r2SCAN predicts that the Cu-Cu pair (Cu on Mo's site) in Mo (molybdenum) (space group Im3̄m, cubic) (supercell of 108 sites, pair distance 4.44 Å, ideal sites 4.46 Å apart, 2 shared host neighbours) (remark: this method missed its lab check on indium's pairs in Cu and Ag) has an E_bind (> 0 attractive, < 0 repulsive) of 0.007 eV.